Calculated properties

## Si vacancy with N in place of C beside it near the interface of SiO2 on the polar faces of 4H-SiC, depth 3.2 Å in the 4H-SiC, SiO$_{2}$ on Si-face (0001), interface 1
HSE06 hybrid DFT results
remark: one site in one model; the defect moves or rebonds away from this site; not checked against measurements
passivation reaction energy (negative if exothermic) exchanging atoms with N2 molecules and graphite (Fermi level at mid-gap of 4H-SiC): -2.42 eV